First-principles data

Task: estimate the r2SCAN result for migration of the helium interstitial in o-HfO₂ (Pca2₁, orthorhombic) (path: the lowest for long-range travel along one line, charge 0) (remark: not checked against measurements).
Answer: E_mig 1.44 eV